| Formula | Symmetry | Case | Theory | Remark | Result |
|---|---|---|---|---|---|
| double perovskite La₂MgMnO₆ | - | - | r2SCAN+U | - | ρ 6.43 g/cm³; formation energy with respect to competing phases -77 meV/atom |
| B2 PdIn | - | - | phonons alone in PBEsol, at 300 K | - | electronic mean free path ℓ at T = 300 K 8.2 nm |
| Sm₂ReO₅ | P4/n, no. 85 | - | r²SCAN | - | bulk modulus 147 GPa |
| CsNdMnS₃ (041) surface | Cmcm, no. 63 | - | r2SCAN+rVV10 | - | specific surface energy 0.53 J/m² |
| LaY5Cu4 | P4/m | (001) surface | r²SCAN | - | specific surface energy 1.05 J/m² |
| ZnInAsSe | R3m, no. 160 | - | r2SCAN+rVV10 | - | cell volume per atom 25.5 Å³/atom |
| rock-salt SrTe | Fm3̄m, no. 225 | - | phonons at Γ and the response to a field (r2SCAN+rVV10) | - | relative permittivity εr (static, AMSET input) 10.2; effective energy of the polar optical phonons 21 meV |
| perovskite SrCeO₃ | - | - | a photodiode's simulation (drift-diffusion, with HSE06's gap and AMSET on r2SCAN's bands) | - | PD bandwidth 0.41 GHz; efficiency-bandwidth product 0.41 GHz; J_sat 84.5 A/cm²; quantum efficiency η at λ = 248 nm 100 % |
| PbSc₂Te₄ | Pnma, no. 62 | - | HSE06 | - | calculated minimum direct energy gap 1.40 eV |
| NdAgO₂ | R3̄m, no. 166 | - | HSE06 | 4f levels left out | calculated minimum direct energy gap 4.22 eV |
| Sc₄C₂S | R3̄m, no. 166 | - | r²SCAN | - | ΔHf -1.13 eV per atom |
| Ba₂NiWO₆ | Fm3̄m, no. 225 | temperature: 300, mass of: Ba, mass: 40.0 | Boltzmann equation in the hybrid HSE06, with Ba's mass set to 40 | without scattering by spins | direction-averaged lattice thermal conductivity κ_lat at 300 K from the HSE06 phonon BTE with one element's atomic mass altered 6.57 W m-1 K-1; κL along the highest-κL direction with one element's mass modified (BTE, HSE06, 300 K) 6.57 W m-1 K-1; smallest principal value of the HSE06 BTE lattice thermal conductivity tensor at 300 K with the mass of one element artificially altered 6.57 W m-1 K-1; ratio of maximum to minimum directional lattice thermal conductivity at 300 K from the Boltzmann transport equation with HSE06 and a modified atomic mass for one element 1.00; average isotopically pure lattice thermal conductivity at 300 K (BTE, HSE06, atomic mass of one element changed) 6.63 W m-1 K-1; lattice thermal conductivity along the a axis at 300 K from the Boltzmann transport equation using HSE06, with the mass of one element altered 6.57 W m-1 K-1 |